{"formula": "amorphous InGaZnO4 (cooled at 3 K/ps)", "case": "Ga atom (bonded to 4 O; 3.48 Å from the defect) at an O vacancy holding one H (charge -1; as H on metal; the missing O was bonded to 3 Ga; nearest metals Ga at 1.9 Å, Ga at 2.4 Å, Ga at 2.5 Å, Ga at 2.7 Å and Zn at 3.4 Å)", "xc": "r2SCAN", "remark": "not checked against measurements; a learned potential made the glass; it may ionize in a larger cell; metals trap two of the electrons, and in HSE06 such forms are almost never as stable as charge +1; without the cell's charged background, about 0.2 eV higher per unit of positive charge; with the core hole its sign may differ", "Ga 1s binding energy shift in the initial-state approximation, relative to the Ga mean in the pristine film [eV]": 0.19, "Ga 1s binding energy shift without final-state effects, relative to the same atom in the absence of the defect [eV]": 0.08}
{"formula": "amorphous Ga2O3", "case": "Ga atom (with a share of the trapped electrons; neighbours O at 1.88, 1.94 and 1.95 Å; nearest metal Ga at 2.41 Å; 3.75 Å from the defect) at interstitial H (charge -1; as a hydroxyl; nearest metals Ga at 2.2 Å, Ga at 2.7 Å, Ga at 3.0 Å, Ga at 3.2 Å and Ga at 3.3 Å)", "xc": "r2SCAN", "remark": "not checked against measurements; a learned potential made the glass; metals trap two of the electrons, and in HSE06 such forms are almost never as stable as charge +1; includes a lasting rearrangement of the glass; without the cell's charged background, about 0.2 eV higher per unit of positive charge; with the core hole its sign may differ", "Ga 1s binding energy shift in the initial-state approximation, relative to the Ga mean in the pristine film [eV]": -0.34, "Ga 1s binding energy shift without final-state effects, relative to the same atom in the absence of the defect [eV]": -0.18}
{"formula": "amorphous In-Ga-Zn oxide (In:Ga:Zn = 1:3:2)", "case": "Ga atom (neighbours O at 1.83, 1.83, 1.83 and 1.89 Å; nearest metal Zn at 2.82 Å; 3.97 Å from the defect) at interstitial H (charge +1; as a hydroxyl; nearest metals Zn at 2.2 Å, Zn at 2.4 Å, Ga at 2.4 Å, Zn at 2.5 Å and Zn at 2.5 Å)", "xc": "r2SCAN", "remark": "not checked against measurements; a learned potential made the glass; without the cell's charged background, about 0.2 eV higher per unit of positive charge; with the core hole its sign may differ", "Ga 1s binding energy shift in the initial-state approximation, relative to the Ga mean in the pristine film [eV]": 0.12, "Ga 1s binding energy shift without final-state effects, relative to the same atom in the absence of the defect [eV]": 0.55}